rock salt ScN (Fm3̄m), at 1.5 GPa; PBE; theoretical band gap: 0.0 eV [observed: ScN (Fm-3m) at ambient pressure: band gap 0.9 eV]